At the r2SCAN molecular dynamics level, the recoil ejection of F from the surface of F/Al(111) at a coverage of 3.6 atoms/nm² (outward normal impulse on an outermost fluorine atom bound to 1 surface aluminum atom, 0.83 nm² simulation cell at 0 K) (remark: not checked against measurements) shows an estimated outward kinetic energy of the ejected F atom after a recoil of 7.732 eV of 0.03 eV and an estimated outward kinetic energy of the ejected F atom after a recoil of 9.473 eV of 2.26 eV.